Calculated properties

crystal, symmetry, theory, reflectivity at 450 nm [%], reflectivity at 550 nm [%], reflectivity at 633 nm [%], reflectivity at 650 nm [%]
intermetallic CePt, Cmcm, r2SCAN, 49, 45, 41, 41
AgCo2Se4, Fd-3m, r2SCAN, 42, 44, 45, 44
intermetallic SrMg3Ga2, C2/m, r2SCAN, 60, 59, 60, 60
Fe6IrGe (iron iridium germanide), R-3m, r2SCAN, 50, 59, 60, 60
La3Ni2Rh2Ge4 (lanthanum nickel rhodium germanide), Immm, r2SCAN, 45, 47, 46, 46
Y2NiIr3P4 (yttrium nickel iridium phosphide), P-4m2, r2SCAN, 40, 38, 44, 45
intermetallic YCuGa, P-6m2, r2SCAN, 33, 57, 60, 60
AgSeS, R3m, r2SCAN, 13, 28, 41, 43
intermetallic Y3Mg2Au3Sn, Amm2, r2SCAN, 50, 55, 57, 58
Zr2MnGe2 (zirconium manganese germanide), P4/mbm, r2SCAN, 44, 46, 48, 48
Y3Mg3RhZn2, P-62m, r2SCAN, 45, 60, 63, 63
BaNb4O6 (barium niobium oxide), P4/mmm, r2SCAN, 31, 44, 42, 41